Ti-Ta-Al compound TiTaAl2 (space group #59), (011) face by r²SCAN -> specific surface energy 2.0 J m⁻²
Be3GePN5 (space group #81), (110) face by r²SCAN -> specific surface energy 3.2 J m⁻²
MgZnSnO4 (magnesium zinc tin oxide) (space group #122), (100) face by r²SCAN -> specific surface energy 1.4 J m⁻²
HfSn2O6 (hafnium tin oxide) (space group #65), (010) face by r²SCAN -> specific surface energy 1.3 J m⁻²
6H-SiC, (11-20) face by r²SCAN+rVV10 -> specific surface energy 3.3 J m⁻²; vs experiment: SiC (phase not stated): mean surface energy 2.8 J/m² (ceramic)
Gd7TaV7O29(BO3) (space group #8), (010) face by r²SCAN -> specific surface energy 0.6 J m⁻²
GeTa4Te4 (space group #72), (100) face by r²SCAN+rVV10 -> specific surface energy 0.2 J m⁻²
Li4In6Se11 (lithium indium selenide) (space group #5), (111) face by r²SCAN+rVV10 (remark: perhaps lowered by a distortion) -> specific surface energy 0.6 J m⁻²
La2FeAlO6 (space group R-3), (01-15) surface by r²SCAN+U -> specific surface energy 1.4 J m⁻²
Na-Th-Pd compound NaThPd6 (space group #123), (100) face by r²SCAN -> specific surface energy 1.2 J m⁻²
Cs3Ga3Te2S4 (space group C2/c), (110) surface by r²SCAN -> specific surface energy 0.1 J m⁻²
δ′-LiAl3 (space group Pm-3m), (221) surface by r²SCAN -> specific surface energy 0.9 J m⁻²